Relaxed structures from a DFT study of these cases:
- C on O's site with added H near the interface of amorphous Al2O3 on amorphous InGaZn4O7
- C on O's site near the interface of amorphous Al2O3 on amorphous InGaZn4O7

They can include metastable forms and reference structures, such as a clean host or a free molecule. Learned potentials proposed many of the starting structures, and made any amorphous part.

A periodic cell (Al52CGa11In11O154Zn44, charge +3, net moment 1 μB), relaxed in r2SCAN:
273
Lattice="11 0 0 0 11 0 0 0 25.5228" pbc="T T T"
O 2.22 0.296 0.023
Al 3.658 1.333 0.033
Zn 3.608 4.352 0.053
Zn 0.585 1.301 0.18
O 5.552 3.868 0.155
O 8.598 7.742 0.19
Zn 2.36 6.884 0.272
Al 10.713 4.563 0.352
Zn 10.563 7.882 0.428
Zn 5.128 8.634 0.388
Ga 6.683 0.489 0.51
In 7.592 5.821 0.645
O 7.043 9.721 0.593
O 3.238 8.793 0.776
Zn 8.647 2.325 1.372
O 3.022 5.574 1.445
O 6.049 7.197 1.443
O 3.986 1.883 1.69
O 10.442 1.563 1.815
O 7.783 3.994 2.042
O 6.911 1.37 2.113
O 10.859 4.471 2.149
O 0.862 7.613 2.102
In 7.764 8.457 2.14
In 5.74 3.19 2.239
Zn 4.485 6.523 2.358
Zn 1.356 5.723 2.53
O 8.728 6.622 2.605
Zn 2.366 8.873 2.572
Zn 10.684 10.905 2.751
Ga 3.068 0.956 3.002
O 9.545 9.373 3.009
O 1.681 10.68 3.001
Zn 0.34 2.777 3.156
O 4.916 4.873 3.292
Zn 10.48 7.67 3.499
In 8.954 4.815 3.617
O 3.813 7.912 3.602
O 6.973 9.601 3.688
Zn 6.35 0.623 3.827
O 2.169 2.409 3.811
O 4.412 10.985 3.805
O 5.484 2.493 4.381
O 1.95 5.477 4.418
Zn 5.232 9.026 4.388
In 3.444 3.87 4.57
Ga 8.68 10.033 4.643
O 10.202 3.384 4.709
O 10.316 0.202 4.798
Zn 5.777 5.777 4.781
O 0.978 8.437 4.842
Zn 2.628 7.295 5.035
Zn 1.126 10.398 4.994
O 9.956 6.376 5.063
O 7.583 5.024 5.265
O 7.686 0.46 5.387
O 6.396 7.401 5.543
Zn 4.312 0.596 5.653
In 0.371 4.87 5.713
Zn 9.416 1.614 5.895
Ga 8.176 6.889 5.89
O 8.939 8.706 5.924
O 4.634 4.691 6.033
In 6.45 3.277 6.127
O 2.444 0.248 6.171
O 5.007 9.778 6.21
O 1.766 3.578 6.637
In 10.839 8.045 6.56
O 3.269 7.705 6.814
Zn 1.426 1.658 6.878
Zn 6.626 10.771 6.88
O 5.409 1.476 7.056
O 8.197 2.547 7.143
Zn 5.325 8.089 7.112
Zn 2.877 9.611 7.332
O 0.548 6.2 7.422
O 10.675 1.498 7.615
O 0.87 9.393 7.712
O 8.667 6.842 7.754
Zn 4.593 5.118 7.901
O 6.19 4.083 8.176
Zn 2.288 6.845 8.206
O 6.775 9.593 8.421
Zn 4.133 1.239 8.476
Zn 9.639 2.925 8.513
Ga 1.867 3.821 8.472
O 5.538 6.754 8.496
Zn 0.038 10.858 8.611
Zn 6.899 2.393 8.729
Zn 7.253 5.673 8.692
O 2.472 2.118 8.898
Zn 10.192 5.789 8.89
O 3.853 10.335 8.947
O 3.039 5.099 9.065
In 8.43 8.518 9.098
O 0.298 4.032 9.404
O 8.694 4.575 9.409
O 9.462 10.239 9.695
O 5.607 1.434 9.88
O 2.424 7.684 9.887
Zn 5.695 10.29 9.93
O 8.445 2.165 10.053
O 10.381 7.205 10.226
Zn 5.571 7.568 10.179
O 1.092 0.005 10.33
O 7.47 7.219 10.45
In 2.767 9.646 10.617
Ga 8.441 0.472 10.726
In 1.934 1.774 10.948
Zn 3.341 5.041 11.041
Ga 1.039 7.312 11.006
Ga 8.465 3.801 11.097
O 6.237 4.465 11.201
O 4.68 8.801 11.248
O 7.03 10.519 11.347
Zn 0.313 4.5 11.357
Zn 10.686 10.058 11.442
Ga 4.885 1.872 11.456
O 3.547 3.144 11.494
C 5.493 5.279 11.677
O 3.582 0.442 11.843
Zn 8.9 7.052 11.786
O 9.539 5.082 11.906
O 1.699 5.787 11.982
O 1.196 8.866 11.989
O 0.54 2.741 12.136
O 9.516 0.481 12.244
O 9.462 8.773 12.57
O 8.246 2.8 12.729
Zn 7.993 9.94 12.944
Zn 4.618 8.2 13.016
O 5.525 1.654 13.235
Ga 10.021 2.07 13.158
Zn 6.29 6.017 13.515
Al 4.034 0.504 13.581
Zn 0.047 8.584 13.65
O 8.112 6.546 13.792
O 2.986 7.493 13.831
Zn 9.581 5.326 13.883
Al 1.914 6.07 13.969
Ga 7.029 2.579 14.103
Zn 1.49 2.67 14.124
O 0.149 6.677 14.148
Zn 4.246 3.253 14.212
O 2.654 4.419 14.197
O 0.165 1.191 14.275
O 6.157 4.233 14.325
O 6.035 7.967 14.325
O 4.204 9.903 14.343
O 3.086 1.629 14.405
O 10.284 3.637 14.389
O 7.185 10.346 14.621
O 1.256 9.602 14.801
Al 2.814 8.816 14.995
Al 7.613 7.489 15.294
Al 5.738 9.583 15.368
Al 0.374 -0.001 15.481
O 7.766 1.808 15.603
Al 8.115 0.114 15.904
O 1.695 6.04 15.889
O 9.725 10.392 15.897
O 4.335 5.6 16.021
Al 0.021 6.758 16.03
O 9.255 7.762 15.979
O 4.822 3.088 16.112
Al 10.639 3.689 16.107
Al 2.736 4.564 16.116
O 1.407 3.254 16.205
Al 5.903 4.659 16.163
O 6.946 6.235 16.346
O 10.046 5.339 16.537
O 3.295 8.365 16.603
O 5.351 10.969 16.608
O 6.711 8.743 16.659
O 0.937 0.514 16.977
O 7.411 4 17.019
Al 9.873 9.028 17.033
Al 4.891 1.671 17.124
O 0.442 8.208 17.084
O 9.821 2.703 17.238
Al 1.642 1.968 17.484
Al 8.496 5.302 17.538
Al 3.637 6.425 17.491
Al 7.971 2.365 17.574
O 7.793 0.104 17.683
O 3.314 1.493 17.904
O 3.025 4.691 17.882
Al 6.508 7.396 17.903
Al 2.014 8.614 17.871
Al 6.188 10.275 18.087
O 6.187 2.213 18.243
O 5.13 6.428 18.464
O 7.851 6.553 18.649
O 2.534 7.161 18.649
O 9.504 9.438 18.701
O 2.275 10.034 18.831
O 1.114 2.895 18.884
O 5.959 8.777 19.022
Al 10.224 3.026 19.12
O 9.232 4.532 19.069
O 8.798 1.884 19.193
Al 9.028 0.14 19.327
Al 3.371 0.344 19.272
O 5.133 0.106 19.376
Al 2.523 4.128 19.468
Al 5.783 3.04 19.739
O 3.965 3.069 20.078
O 6.52 4.622 20.079
O 1.187 5.253 20.063
Al 5.264 5.859 20.15
O 0.788 8.387 20.103
Al 10.058 8.457 20.072
Al 8.284 5.56 20.18
O 10.722 0.238 20.269
Al 2.075 6.917 20.347
Al 1.233 10.117 20.428
O 9.448 6.93 20.497
O 7.762 10.743 20.546
O 3.617 5.55 20.647
Al 5.048 8.619 20.576
O 2.475 0.415 20.799
O 10.594 3.008 20.949
Al 6.14 0.33 20.964
O 3.324 8.318 20.98
O 5.916 2.055 21.185
O 5.893 7.149 21.189
Al 0.619 4.346 21.436
O 9.564 9.157 21.638
Al 10.783 1.411 21.689
O 5.314 9.937 21.683
Al 4.251 2.623 21.857
O 8.407 5.523 22.042
O 2.237 3.726 22.061
O 1.856 6.606 22.144
Al 9.067 7.27 22.204
Al 8.435 10.436 22.228
O 0.991 10.034 22.355
O 9.253 1.094 22.498
Al 3.324 5.32 22.525
Al 2.381 0.296 22.594
O 3.988 1.125 22.783
O 4.748 4.078 22.809
Al 2.992 8.06 22.753
O 6.856 0.3 22.959
O 1.092 1.584 22.965
O 10.83 4.785 22.977
O 7.668 7.93 23.005
Al 6.006 7.216 23.094
O 4.238 6.828 23.165
O 10.46 7.476 23.304
O 7.589 3.359 23.394
Al 8.995 4.55 23.352
Al 10.653 9.293 23.386
Al 5.085 10.529 23.408
Al 7.925 1.638 23.529
O 3.284 9.827 23.507
Al 0.836 6.334 23.662
Al 1.671 3.245 23.788
O 8.997 9.931 23.897
Al 6.077 4.202 23.989
O 2.32 5.083 24.105
O 5.796 8.854 24.111
O 6.563 5.87 24.211
O 1.948 7.856 24.219
Al 7.74 8.871 24.567
O 3.057 2.716 24.75
Al 2.149 9.551 25.026
O 5.085 0.389 25.094
O 0.43 3.142 25.123
O 9.105 4.716 25.133
O 0.328 9.541 25.098
O 8.047 1.453 25.257
O 0.39 6.125 25.444

A periodic cell (Al52CGa11In11O154Zn44, charge +3, net moment 1 μB), relaxed in r2SCAN:
273
Lattice="11 0 0 0 11 0 0 0 25.5228" pbc="T T T"
Al 3.574 1.309 0.021
Zn 0.524 1.349 0.109
Zn 3.519 4.348 0.081
O 5.51 3.931 0.152
Zn 2.358 6.842 0.213
Al 10.63 4.587 0.336
O 8.517 7.611 0.291
Zn 5.101 8.633 0.426
Ga 6.641 0.444 0.521
In 7.352 5.684 0.525
Zn 10.531 7.896 0.494
O 6.986 9.663 0.647
O 3.201 8.772 0.758
Zn 8.551 2.399 1.363
O 2.907 5.568 1.477
O 6.003 7.122 1.498
O 10.368 1.645 1.741
O 3.838 1.87 1.677
O 7.676 4.087 2.035
O 6.804 1.387 2.114
O 10.744 4.505 2.127
In 5.595 3.169 2.245
O 0.782 7.708 2.191
In 7.76 8.328 2.193
Zn 4.395 6.478 2.407
Zn 1.178 5.811 2.531
Zn 2.398 8.902 2.558
Zn 10.697 10.961 2.583
O 9.462 9.536 2.837
O 1.626 10.669 3.005
Ga 3.054 0.984 3.101
Zn 0.25 2.828 3.117
O 4.796 4.83 3.317
O 8.854 6.794 3.262
Zn 10.431 7.928 3.644
Zn 6.144 0.468 3.702
O 3.708 7.832 3.667
O 6.919 9.538 3.669
O 4.291 10.727 3.714
In 8.799 4.774 3.755
O 1.986 2.333 3.92
O 4.884 2.29 4.173
Zn 5.282 8.756 4.385
In 3.213 3.917 4.544
O 1.708 5.502 4.458
Ga 8.613 10.205 4.477
O 10.245 0.295 4.691
O 10.214 3.43 4.719
Zn 5.802 5.502 4.875
Zn 0.954 10.302 4.919
O 7.244 4.165 5.049
Zn 2.449 7.291 5.092
O 0.745 8.346 5.093
O 7.532 0.595 5.248
O 6.413 7.176 5.498
Zn 4.149 0.104 5.615
O 9.102 8.781 5.574
Zn 9.5 1.681 5.824
In 5.895 2.839 5.928
In 0.239 4.907 5.904
O 9.192 5.732 5.968
O 2.301 0.013 6.129
O 4.459 4.568 6.051
Ga 8.133 7.301 6.094
O 5.233 9.533 6.202
Zn 1.498 1.682 6.487
O 1.723 3.575 6.7
O 3.183 7.706 6.832
Zn 6.612 10.771 6.804
O 5.079 1.218 6.92
In 10.694 8.236 6.999
Zn 8.077 4.42 7.065
Zn 5.16 7.845 7.103
O 8.612 2.547 7.261
O 0.535 6.3 7.494
Zn 2.797 9.553 7.491
O 10.973 1.346 7.574
O 6.334 3.716 7.83
O 8.728 7.68 7.895
Zn 4.822 4.931 7.97
O 0.964 9.331 8.127
Zn 2.345 6.786 8.301
O 5.636 6.611 8.393
Zn 4.144 1.21 8.594
Zn 7.166 2.064 8.607
Zn 10.052 2.689 8.62
Ga 1.962 3.717 8.556
O 7.096 10.701 8.618
O 3.953 10.244 8.942
Zn 0.345 10.995 8.869
O 3.133 5.063 9.023
Zn 10.263 5.844 9.002
O 8.592 4.86 9.147
O 2.64 2.171 9.23
Zn 7.251 6.256 9.236
O 0.322 4.032 9.378
In 8.178 9.097 9.442
O 5.678 1.729 9.886
O 9.723 10.431 9.895
O 2.61 7.586 10.035
O 8.675 2.284 10.065
Zn 5.673 10.717 10.192
O 10.584 7.187 10.319
O 1.335 0.115 10.6
O 7.593 7.526 10.609
In 2.825 9.595 10.625
Ga 8.653 0.642 10.884
Ga 8.407 3.941 10.946
Zn 3.467 5.357 11.001
Ga 1.172 7.292 11.148
In 2.365 1.796 11.333
Ga 5.513 2.798 11.333
O 6.62 4.283 11.299
O 7.281 10.475 11.291
Zn 0.409 4.434 11.372
Zn 10.855 10.13 11.616
O 4.149 10.926 11.573
O 3.843 3.492 11.656
Zn 9.098 7.124 11.719
O 4.944 7.81 11.666
O 9.61 5.07 11.766
C 4.893 6.658 11.867
O 1.72 5.754 12.098
O 1.306 8.855 12.1
O 0.655 2.724 12.181
O 9.633 0.482 12.43
O 9.534 8.766 12.702
O 8.405 2.802 12.789
Zn 6.51 5.556 12.828
Zn 8.061 9.931 13.021
O 5.679 1.773 13.072
Al 4.354 0.442 13.228
Ga 10.122 2.141 13.214
O 3.03 1.572 13.434
O 8.064 6.384 13.643
Zn 4.253 3.273 13.838
Zn 9.639 5.322 13.764
Zn 0.089 8.554 13.764
Al 1.934 6.016 14.041
O 3 7.453 13.969
Ga 7.137 2.558 14.083
Zn 1.55 2.652 14.174
O 6.185 4.188 14.319
O 2.669 4.376 14.255
O 0.214 6.641 14.278
O 10.411 3.752 14.425
O 6.169 8.185 14.393
O 4.232 10.086 14.372
O 0.162 1.308 14.476
Zn 4.75 6.968 14.62
O 7.172 10.564 14.585
O 1.254 9.684 14.82
Al 2.867 8.993 14.877
Al 7.632 7.368 15.075
Al 5.766 9.727 15.331
Al 0.317 0.005 15.56
O 7.772 1.888 15.686
Al 8.092 0.178 15.947
O 9.142 7.75 15.923
O 9.669 10.387 15.92
O 4.431 3.078 15.952
O 4.386 5.625 15.969
O 1.849 5.964 16.041
Al 10.697 3.705 16.146
Al 2.923 4.315 16.129
Al 6.01 4.745 16.066
Al 0.181 6.687 16.123
O 1.449 3.167 16.249
O 6.806 6.371 16.26
O 3.256 8.432 16.518
O 5.329 0.119 16.593
O 10.14 5.359 16.661
O 6.574 8.961 16.783
O 7.444 4.109 16.98
Al 9.768 8.974 17.004
O 0.864 0.459 17.09
Al 4.78 1.749 17.078
O 0.388 8.222 17.058
O 9.814 2.766 17.282
Al 3.462 6.397 17.441
Al 1.558 1.929 17.572
Al 7.924 2.42 17.555
Al 8.579 5.328 17.602
O 7.749 0.2 17.724
Al 1.994 8.679 17.785
O 3.247 1.497 17.933
O 3.112 4.639 17.904
Al 6.432 7.48 17.854
Al 6.127 10.288 18.043
O 6.078 2.383 18.146
O 5.012 6.525 18.397
O 7.767 6.568 18.588
O 2.408 7.194 18.598
O 9.432 9.451 18.679
O 1.061 2.923 18.932
O 2.262 10.019 18.855
O 9.183 4.575 19.141
O 5.919 8.821 19.084
O 8.718 1.942 19.208
Al 10.161 3.056 19.155
Al 8.948 0.178 19.299
Al 3.345 0.346 19.288
O 5.112 0.165 19.365
Al 2.49 4.151 19.488
Al 5.705 3.073 19.718
O 6.424 4.669 20.048
O 1.114 5.28 20.036
O 3.898 3.054 20.101
Al 5.17 5.914 20.066
O 0.692 8.405 20.142
Al 9.963 8.514 20.083
Al 8.158 5.608 20.179
O 10.664 0.253 20.273
Al 1.972 6.958 20.313
Al 1.181 10.124 20.427
O 9.298 6.999 20.484
O 3.542 5.555 20.605
Al 4.987 8.636 20.578
O 7.738 10.774 20.577
O 2.431 0.413 20.812
Al 6.101 0.335 20.937
O 10.518 3.02 20.984
O 3.256 8.328 20.963
O 5.885 2.067 21.161
O 5.822 7.149 21.175
Al 0.54 4.382 21.42
Al 10.728 1.414 21.703
O 9.5 9.179 21.682
O 5.266 9.953 21.686
Al 4.225 2.59 21.841
O 8.338 5.525 22.029
O 2.142 3.772 22.05
O 1.782 6.616 22.125
Al 8.997 7.274 22.21
Al 8.373 10.448 22.267
O 0.929 10.047 22.38
Al 3.247 5.331 22.488
Al 2.327 0.295 22.608
O 9.22 1.086 22.56
Al 2.918 8.067 22.73
O 3.944 1.122 22.8
O 4.654 4.061 22.779
O 6.801 0.308 22.985
O 1.05 1.599 22.971
O 10.757 4.825 22.966
O 4.161 6.835 23.138
Al 5.924 7.224 23.062
O 7.608 7.89 23.054
Al 8.936 4.541 23.319
O 10.387 7.479 23.309
O 7.513 3.352 23.381
Al 10.581 9.292 23.399
Al 5.037 10.524 23.415
O 3.235 9.817 23.5
Al 7.867 1.638 23.552
Al 0.763 6.351 23.656
Al 1.63 3.267 23.769
Al 5.98 4.172 23.928
O 8.914 9.9 23.951
O 2.272 5.107 24.107
O 6.441 5.844 24.136
O 5.739 8.838 24.13
O 1.885 7.856 24.207
Al 7.685 8.809 24.62
O 3.011 2.724 24.745
Al 2.086 9.535 25.013
O 5.026 0.37 25.119
O 0.38 3.192 25.09
O 9.02 4.703 25.105
O 0.26 9.518 25.117
O 7.969 1.462 25.282
O 2.131 0.29 25.483
O 0.331 6.15 25.459

A periodic cell (Al52CGa11In11O154Zn44, charge +3, net moment 1 μB), relaxed in r2SCAN:
273
Lattice="11 0 0 0 11 0 0 0 25.5228" pbc="T T T"
O 2.179 0.287 0.039
Al 3.613 1.327 0.056
Zn 3.575 4.32 0.077
Zn 0.551 1.307 0.18
O 5.513 3.84 0.169
Zn 2.386 6.823 0.174
O 8.565 7.752 0.203
Al 10.674 4.566 0.346
Zn 5.09 8.632 0.402
Ga 6.642 0.484 0.527
Zn 10.535 7.882 0.452
O 6.992 9.714 0.611
In 7.566 5.828 0.677
O 3.192 8.766 0.753
Zn 8.624 2.312 1.39
O 2.992 5.577 1.44
O 6.009 7.202 1.462
O 3.936 1.886 1.714
O 10.427 1.561 1.833
O 6.881 1.352 2.138
O 7.766 3.972 2.066
O 10.839 4.459 2.143
O 0.8 7.613 2.136
In 7.737 8.455 2.16
In 5.724 3.17 2.254
Zn 4.45 6.513 2.372
Zn 1.324 5.732 2.512
Zn 2.321 8.857 2.536
O 8.663 6.595 2.595
Zn 10.644 10.899 2.765
Ga 3.049 0.948 3.036
O 1.66 10.673 3
O 9.517 9.364 3.051
Zn 0.338 2.779 3.172
O 4.883 4.845 3.283
In 8.972 4.799 3.625
Zn 10.456 7.673 3.553
O 3.773 7.922 3.593
O 6.957 9.624 3.697
O 4.405 10.987 3.832
Zn 6.369 0.634 3.887
O 2.155 2.381 3.896
Zn 5.19 9.069 4.331
O 5.491 2.478 4.425
O 1.933 5.456 4.409
In 3.442 3.871 4.618
O 10.248 3.389 4.74
Zn 5.842 5.709 4.726
Ga 8.655 10.011 4.693
O 10.302 0.205 4.82
O 0.951 8.453 4.881
O 9.949 6.356 5.037
Zn 2.574 7.276 5
Zn 1.128 10.397 4.971
O 7.607 4.965 5.279
O 6.465 7.369 5.413
O 7.649 0.385 5.498
Zn 4.333 0.595 5.682
In 0.385 4.882 5.758
Ga 8.216 6.853 5.905
Zn 9.394 1.561 5.952
O 4.66 4.711 6.044
O 8.974 8.704 5.98
O 2.444 0.243 6.159
In 6.459 3.266 6.173
O 4.985 9.707 6.229
Zn 1.373 1.707 6.634
In 10.89 8.112 6.644
O 1.824 3.581 6.696
O 3.193 7.674 6.785
Zn 5.206 7.866 6.853
Zn 6.564 10.664 7.008
O 5.396 1.421 7.104
O 8.228 2.534 7.16
Zn 2.951 9.611 7.304
O 0.565 6.242 7.415
O 10.745 1.52 7.61
O 8.701 6.819 7.744
Zn 4.613 5.089 7.948
O 0.95 9.419 7.855
O 6.216 4.082 8.197
Zn 2.312 6.82 8.252
O 5.526 6.782 8.397
Zn 4.153 1.266 8.555
Zn 9.701 2.917 8.56
Ga 1.923 3.723 8.563
Zn 7.009 2.408 8.742
O 6.852 9.64 8.658
Zn 0.178 10.982 8.711
Zn 7.245 5.688 8.824
Zn 10.195 5.745 8.862
O 3.94 10.248 8.958
O 3.039 5.105 9.076
In 8.672 8.524 9.07
O 2.602 2.144 9.188
O 0.32 4.056 9.374
O 8.731 4.529 9.377
Zn 5.927 8.155 9.632
O 9.582 10.265 9.734
O 5.645 1.64 9.939
O 2.47 7.638 9.98
O 8.514 2.114 10.1
O 10.389 7.237 10.141
O 7.536 7.245 10.309
Zn 5.535 10.669 10.257
O 1.143 0.129 10.476
In 2.625 9.646 10.512
Ga 8.464 0.412 10.751
Ga 0.992 7.29 11.034
Ga 8.375 3.803 11.11
Zn 3.33 5.281 11.055
In 2.241 1.762 11.285
Zn 0.287 4.418 11.33
Ga 5.425 2.74 11.368
O 6.563 4.189 11.399
O 7.056 10.44 11.382
O 5.013 7.65 11.54
Zn 10.728 10.096 11.531
O 3.744 3.431 11.631
O 3.937 10.931 11.566
Zn 8.86 7.013 11.716
O 9.539 5.083 11.87
C 4.824 6.534 11.899
O 1.585 5.788 12.034
O 1.133 8.832 12.017
O 0.528 2.693 12.124
O 9.498 0.388 12.309
O 9.373 8.663 12.639
O 8.346 2.751 12.845
Zn 6.434 5.447 12.908
Zn 7.963 9.901 13.028
O 5.559 1.742 13.107
Ga 10.039 2.022 13.133
Al 4.199 0.44 13.219
O 2.871 1.563 13.402
O 7.964 6.357 13.675
Zn 10.94 8.511 13.714
Zn 9.592 5.322 13.84
Zn 4.136 3.2 13.861
O 2.964 7.444 13.925
Al 1.883 6.022 13.992
Ga 7.049 2.487 14.119
Zn 1.404 2.684 14.143
O 2.594 4.387 14.209
O 0.185 6.633 14.309
O 0.067 1.244 14.399
O 10.391 3.728 14.43
O 6.144 4.124 14.396
O 6.071 8.196 14.383
O 4.152 10.1 14.358
O 7.119 10.559 14.604
O 1.154 9.634 14.735
Zn 4.661 6.988 14.75
Al 2.787 8.996 14.823
Al 7.558 7.413 15.075
Al 5.685 9.74 15.34
Al 0.27 10.971 15.511
O 7.727 1.865 15.714
O 4.23 2.94 15.88
O 9.078 7.77 15.899
O 9.63 10.379 15.93
Al 8.045 0.148 15.973
O 4.368 5.537 15.998
Al 10.658 3.692 16.149
Al 2.872 4.263 16.107
Al 6.054 4.793 16.09
O 1.872 5.946 16.056
Al 0.228 6.662 16.147
O 1.391 3.143 16.233
O 6.723 6.426 16.254
O 3.226 8.484 16.455
O 5.282 0.104 16.603
O 10.154 5.363 16.682
O 6.531 8.959 16.778
O 0.891 0.43 17.008
O 7.473 4.144 16.983
Al 9.749 8.953 16.995
Al 4.714 1.729 17.066
O 0.377 8.206 17.052
O 9.781 2.762 17.292
Al 3.453 6.276 17.498
Al 1.538 1.899 17.556
Al 7.901 2.426 17.552
O 7.713 0.181 17.743
Al 8.626 5.319 17.655
Al 2.006 8.666 17.762
O 3.08 4.554 17.91
Al 6.411 7.473 17.862
O 3.216 1.487 17.97
O 6.031 2.426 18.089
Al 6.096 10.276 18.052
O 5.013 6.471 18.408
O 7.766 6.563 18.579
O 2.421 7.179 18.583
O 9.428 9.439 18.67
O 2.258 10 18.846
O 1.034 2.884 18.923
O 5.883 8.8 19.084
O 8.686 1.937 19.207
Al 10.149 3.034 19.175
O 9.191 4.568 19.182
Al 8.933 0.167 19.296
Al 3.344 0.322 19.297
O 5.116 0.175 19.366
Al 2.473 4.091 19.512
Al 5.7 3.066 19.701
O 1.122 5.257 20.036
O 3.908 3.048 20.128
O 6.434 4.656 20.051
Al 5.176 5.896 20.095
O 0.698 8.383 20.131
Al 9.968 8.499 20.071
Al 8.147 5.603 20.21
O 10.66 0.252 20.25
Al 1.987 6.939 20.315
Al 1.174 10.109 20.422
O 9.291 6.992 20.483
O 3.545 5.548 20.617
Al 4.995 8.618 20.605
O 7.729 10.755 20.565
O 2.424 0.397 20.803
Al 6.106 0.337 20.951
O 10.533 3.011 20.988
O 3.261 8.312 20.968
O 5.919 2.076 21.147
O 5.832 7.131 21.192
Al 0.543 4.38 21.436
Al 10.744 1.403 21.7
O 9.512 9.18 21.659
O 5.26 9.956 21.683
Al 4.284 2.608 21.869
O 2.148 3.77 22.061
O 8.332 5.546 22.057
O 1.791 6.602 22.128
Al 8.997 7.296 22.209
Al 8.388 10.457 22.243
O 0.929 10.051 22.358
O 9.219 1.101 22.526
Al 3.261 5.32 22.511
Al 2.342 0.297 22.592
Al 2.926 8.062 22.736
O 3.964 1.122 22.775
O 4.7 4.078 22.82
O 6.807 0.321 22.968
O 1.066 1.587 22.965
O 10.755 4.826 22.975
O 7.601 7.937 23.021
Al 5.946 7.212 23.107
O 4.174 6.833 23.159
O 10.395 7.489 23.303
O 7.539 3.368 23.409
Al 8.935 4.57 23.359
Al 10.595 9.305 23.393
Al 5.043 10.536 23.414
Al 7.885 1.648 23.549
O 3.23 9.833 23.501
Al 0.764 6.348 23.651
Al 1.635 3.243 23.781
O 8.939 9.94 23.914
Al 6.029 4.208 24.009
O 2.286 5.093 24.117
O 5.737 8.861 24.119
O 6.498 5.878 24.242
O 1.883 7.865 24.197
Al 7.692 8.872 24.582
O 3.01 2.704 24.756
Al 2.099 9.546 25.022
O 5.042 0.392 25.109
O 0.383 3.145 25.108
O 9.061 4.726 25.141
O 0.279 9.545 25.106
O 8.004 1.455 25.277
O 0.355 6.13 25.445
